DFT results

Formula; System; Theory; Remark; Interatomic distance between the reacting hydrogen and chlorine atoms at the transition state [Å]; Interatomic distance between the reacting molybdenum and oxygen atoms at the transition state [Å]; Interatomic distance between the reacting oxygen and hydrogen atoms at the transition state [Å]; Interatomic distance between the reacting molybdenum and chlorine atoms at the transition state [Å]
amorphous Al2O3 with 7.2 OH per nm²; "reaction O-H* + MoO2Cl2 → O-MoO2Cl* + HCl at a full inhibitor layer of dichlorodimethylsilane (bound by SiMe2Cl2 + H* → SiC2H6Cl* + HCl; 3.6 per nm²), less one molecule per cell,, 1.11 nm² cell"; r2SCAN+rVV10; "one patch of a glass that a learned potential made; the slab has a lower form"; 1.41; 1.95; 1.48; 2.76
amorphous Ta2O5 with 4.7 OH per nm²; "reaction O-H* + MoO2Cl2 → O-MoO2Cl* + HCl at a full inhibitor layer of butanethiol (bound by BuSH + OH* → C4H9S* + H2O; 3.1 per nm²), 1.27 nm² cell"; r2SCAN+rVV10; "one patch of a glass that a learned potential made; the slab has a lower form"; 1.49; 1.93; 1.27; 2.89